Computed values

r2SCAN run on In23NiSc8 (space group P4/mmm) finished: ΔEf = -0.39 eV/atom
HSE06 run on La3BiO6 (space group P21/m) finished: ΔEf = -2.95 eV/atom
r2SCAN+rVV10 run on PbY4Te3 (space group I4/mmm) finished: ΔEf = -1.42 eV/atom
HSE06 run on BFe8Ga7O48Te8 (space group P3) finished: ΔEf = -1.40 eV/atom
r2SCAN+rVV10 run on AlS (space group R-3m) finished: ΔEf = -1.00 eV/atom
r2SCAN run on Ti (space group Pm-3n), spin-restricted finished: ΔEf = 0.24 eV/atom
r2SCAN run on Co2Dy3In2 (space group Cmmm) finished: ΔEf = -0.43 eV/atom
r2SCAN run on Al2Rh (space group Fd-3m) finished: ΔEf = -0.85 eV/atom
r2SCAN run on Al4CoCu3 (space group Im-3m) finished: ΔEf = -0.28 eV/atom
r2SCAN run on La2Mg2GeO7 (space group P-421m) finished: ΔEf = -2.99 eV/atom
r2SCAN run on Ba3Ag4Cd4 (space group Immm) finished: ΔEf = -0.29 eV/atom
r2SCAN+rVV10 run on C8F8 (space group I41/a) finished: ΔEf = -0.94 eV/atom
r2SCAN run on Zr5CrSb2 (space group I4/mcm) finished: ΔEf = -0.54 eV/atom
r2SCAN+rVV10 run on Br6Cs2InNa (space group Fm-3m) finished: ΔEf = -1.64 eV/atom
r2SCAN+rVV10 run on LiMgO4V (space group Cmcm) finished: ΔEf = -2.77 eV/atom
r2SCAN+rVV10 run on DySbSeTe2 (space group R-3m) finished: ΔEf = -0.96 eV/atom
HSE06 run on CaHo2O4 (space group Fd-3m) finished: ΔEf = -3.49 eV/atom
r2SCAN run on ZnIn2GeN4 (space group Pmn21) finished: ΔEf = -0.19 eV/atom
r2SCAN+rVV10 run on HKS (space group P21/m) finished: ΔEf = -0.92 eV/atom; vs measured: HKS (R-3m): formation enthalpy = -63.2 kcal/mol (298 K)
r2SCAN run on Se3Tb4Zn (space group I4/mmm) finished: ΔEf = -1.66 eV/atom
HSE06 run on AlCuSe4Si (space group I-4) finished: ΔEf = -0.68 eV/atom
r2SCAN run on Hf16Al24C32Cl (space group P3m1), no spin finished: ΔEf = -0.54 eV/atom
r2SCAN run on CuLaSe3Sr (space group Pnma) finished: ΔEf = -1.83 eV/atom
r2SCAN run on AgMgSb (space group F-43m) finished: ΔEf = -0.27 eV/atom
HSE06 run on Ag3AsS4 (space group Pmn21) finished: ΔEf = -0.17 eV/atom
HSE06+D3 run on PPtS (space group Pbcn) finished: ΔEf = -0.65 eV/atom
r2SCAN run on Mo3Rh4 (space group P21/m) finished: ΔEf = -0.20 eV/atom
HSE06 run on KO4Ru (space group I41/a) finished: ΔEf = -1.02 eV/atom
rev-vdW-DF2 run on Cl2Pm2S (space group R-3m) finished: ΔEf = -2.23 eV/atom
r2SCAN+U run on Ca3Co16GaO32 (space group P1) finished: ΔEf = -1.37 eV/atom
r2SCAN run on In3Rh4Sc (space group I4/mmm) finished: ΔEf = -0.73 eV/atom
r2SCAN run on Cs3F6La (space group C2/m) finished: ΔEf = -3.52 eV/atom